Calculated properties

formula; space group; system; method; remark; result
hexagonal C2SiTi; P6_3mc; +1.5% (0001) biaxial strain; mBJ; -; directional harmonic mean hole mass ⟨1/mh*⟩⁻¹ 0.636 m_e
triclinic AlIn2N4Y; P1; -; mBJ; doubtful; directional harmonic mean hole mass ⟨1/mh*⟩⁻¹ 1.645 m_e
fluorite-type barium chloride; -; -; DFT-PBEsol; -; directional harmonic mean hole mass ⟨1/mh*⟩⁻¹ 1.116 m_e
NiWO4; P2/c; -1.2% uniaxial strain along [100]; DFT-PBE; doubtful; directional harmonic mean hole mass ⟨1/mh*⟩⁻¹ 2.358 m_e
demicheleite-(Br) (BiSBr); Pnma; +1.2% uniaxial strain along [010]; DFT (LDA); doubtful; directional harmonic mean hole mass ⟨1/mh*⟩⁻¹ 1.122 m_e
cubic SrZrO3; Pm-3m; -; DFT (LDA); doubtful; directional harmonic mean hole mass ⟨1/mh*⟩⁻¹ 1.253 m_e
CsHgAs3O6; R3; +2% biaxial strain in the (0001) plane, other dimensions held; DFT-r2SCAN; -; "directional harmonic mean hole mass ⟨1/mh*⟩⁻¹ 0.949 m_e; strain energy 2.094 meV per atom; average of the two in-plane principal stresses (tension taken as positive) 1.029 GPa"
cubic Cl6CuRb2Sb; Fm-3m; -; rSCAN; -; directional harmonic mean hole mass ⟨1/mh*⟩⁻¹ 0.408 m_e
tetragonal O9Pb3Ti2Zr; P4mm; +0.75% (001) biaxial strain; PBE+U; -; directional harmonic mean hole mass ⟨1/mh*⟩⁻¹ 0.588 m_e
ScInN2; R-3m; at 4 GPa; DFT-PBEsol; -; directional harmonic mean hole mass ⟨1/mh*⟩⁻¹ 0.399 m_e
trigonal O9Sr3Ti2Zr; P-3m1; -; WC; -; "directional harmonic mean hole mass ⟨1/mh*⟩⁻¹ 1.155 m_e; Voigt–Reuss–Hill shear modulus 109.6 GPa; Hill-averaged Young's modulus 272.7 GPa; elastic stiffness constant C11 321.1 GPa; elastic stiffness constant C12 105.1 GPa"
tetragonal Ga2O6SiZn; I4/m; -; DFT (LDA); doubtful; directional harmonic mean hole mass ⟨1/mh*⟩⁻¹ 1.501 m_e
monoclinic InN8Sc7; C2/m; -; DFT (LDA); -; directional harmonic mean hole mass ⟨1/mh*⟩⁻¹ 0.367 m_e
rhombohedral lanthanum lutetium oxide; R-3c; -; vdW-DF2; -; directional harmonic mean hole mass ⟨1/mh*⟩⁻¹ 0.899 m_e
tetragonal SeTe2Zn3; I-4m2; uniaxially strained by +1.2% along [001]; mBJ; -; directional harmonic mean hole mass ⟨1/mh*⟩⁻¹ 0.328 m_e
hexagonal Br3Cl3LaY; P-6; -; DFT (LDA); doubtful; directional harmonic mean hole mass ⟨1/mh*⟩⁻¹ 0.986 m_e
orthorhombic O6Sc2SrTi; Pmc2_1; -; DFT-PBEsol; doubtful; directional harmonic mean hole mass ⟨1/mh*⟩⁻¹ 2.090 m_e
YSc2Ga2N5; R-3m; -; DFT-PBEsol; -; directional harmonic mean hole mass ⟨1/mh*⟩⁻¹ 0.648 m_e
trigonal C6GeSi5; P3m1; uniaxially strained by +3% along [11-20]; GFN1-xTB (tight binding); -; "directional harmonic mean hole mass ⟨1/mh*⟩⁻¹ 0.903 m_e; strain energy 10.54 meV per atom; stress along the uniaxial loading direction (positive for tension) 9.755 GPa"
orthorhombic Ge3O8Si; Cmmm; -; TASK; -; directional harmonic mean hole mass ⟨1/mh*⟩⁻¹ 1.296 m_e
monoclinic MoS3TeW; P2_1/m; -; DFT-r2SCAN; -; directional harmonic mean hole mass ⟨1/mh*⟩⁻¹ 0.980 m_e
LiAgTaNbO6; R3; on the lattice of NaLiTaNbO6; DFT-PBE; doubtful; directional harmonic mean hole mass ⟨1/mh*⟩⁻¹ 2.014 m_e
monoclinic In3N4Sc; Cm; -; DFT-r2SCAN; -; directional harmonic mean hole mass ⟨1/mh*⟩⁻¹ 0.375 m_e
Mo2S3Se; -; isolated sheet, +0.75% uniaxial strain along the shortest lattice vector; DFT-PBE; doubtful; directional harmonic mean hole mass ⟨1/mh*⟩⁻¹ 3.146 m_e